Within OFR2, ZrMoS₄ [No. 59] (uniaxial [100] strain of +3.6%, laterally clamped) is found to have a density of states within about 0.4 eV of the Fermi level of 0.602 states/eV per atom.